DFT results

formula & system & method & remark & result \\
\hline
Pd adatom on free-standing h-BN monolayer containing a four-atom nanopore (one N and its three nearest neighbours) with one H attached to each of its 6 rim atoms & - & RPBE on r2SCAN+rVV10 geometries & the same calculation in r2SCAN+rVV10 missed its lab check & E$_{sheet}$ + E$_{free}$ atom − E$_{sheet}$+atom at the most stable site 0.51 eV; saddle-point energy for permeation relative to the free atom 0.29 eV; ΔE at the most stable site, relative to an adatom on the defect-free sheet -0.04 eV; transition-state energy for passing through the sheet, relative to an adatom on the pristine sheet 0.76 eV \\
tetragonal HfO$_{2}$ (P42/nmc) doped with nitrogen on 9.38% of the anion sites, charge-balanced by oxygen vacancies on 4.69% of the O sites & Hf$_{32}$O$_{55}$N$_{6}$ cell at its equilibrium lattice parameters & r2SCAN+rVV10 & - & average Bader charge of Hf 2.70 e; average Bader charge of N -1.81 e; average Bader charge of O -1.37 e \\
4H-SiC & carbon-carbon pair (C$_{Si}$–C$_{i}$), 4H polytype, charge +1, Cs symmetry, local vibrational mode: the highest of 7, shared by the defect's C and C & r2SCAN meta-GGA & - & KE(C)/KE(mode) for one of the defect's two C atoms 0.50; fraction of the mode's kinetic energy on the other of the two defect C atoms 0.48; vibration angle from the c-axis for one of the two defect C atoms 56 ° \\
Mn at the Σ9 (114)[1-10] symmetric tilt grain boundary in fcc Cu & substituting for Cu, 3.69 solute atoms per nm² & LDA + Landauer transport & the same calculation in r2SCAN missed its lab check on pure metals' clean boundaries; a lower structure may exist; what a magnetic solute adds depends strongly on the functional; may not be converged & added area-specific resistance vs. the undoped boundary 0.129 fΩ m²; specific resistance 0.244 fΩ m²; mean electron reflectivity 21.7 %; G/A (Landauer) 0.8899 ×10¹⁵ S/m² \\
amorphous GaZnO_x (Ga/Zn = 1/1) & Ga atom (neighbours O at 1.81, 1.86, 1.89, 2.06 and 2.13 Å; nearest metal Ga at 2.78 Å; 2.4 Å from the defect) at interstitial H (charge +1; as a hydroxyl; nearest metals Ga at 2.4 Å, Ga at 2.4 Å, Ga at 2.9 Å, Ga at 3.1 Å and Ga at 3.7 Å) & r2SCAN meta-GGA & not checked against measurements; a learned potential made the glass; without the cell's charged background, about 0.2 eV higher per unit of positive charge; with the core hole its sign may differ & Ga 1s BE shift (initial state only) vs. mean Ga BE of the defect-free film 0.10 eV; Ga 1s binding energy shift without final-state effects, relative to the same atom in the absence of the defect 0.42 eV \\
tetragonal perovskite PbTiO$_{3}$ & fluorine in an interstitial position & DD-RSH-CAM & a lower state may be missing; not converged with the cell's size; a charge may not be stable; the guest may have taken a host atom's site; this method missed its lab check & transition level ε(3+/2+) measured from the VBM 0.03 eV; transition level ε(3+/2+) measured down from the CBM 3.85 eV \\
first transition state in the aqueous cleavage of the Si-C bond of Si(OH)3-CH3 (a cluster model of a low-k organosilicate) by F⁻ & 3 further explicit waters, etchant at 1 mol/L, associative path; at this point: Si-F forms & B3LYP-D4/C-PCM & - & distance between the central Si and the leaving C 1.861 Å; abs(ν$_{imag}$) 153 cm-1; internuclear distance of the nascent Si–F bond 2.182 Å; angle of the bond being formed to the leaving-group bond 84 ° \\
a-InGaZnO (In:Ga:Zn = 3:2:1) & O atom (bonded to 3 In and 1 Zn; 3.68 Å from the defect) at interstitial H (charge +1; as a hydroxyl; nearest metals Zn at 2.4 Å, Ga at 2.5 Å, In at 2.6 Å, In at 2.9 Å and Ga at 3.0 Å) & HSE06 on r2SCAN geometries & such values missed their lab check; a learned potential made the glass & ¹⁷O QCC (C_Q) 2.60 MHz \\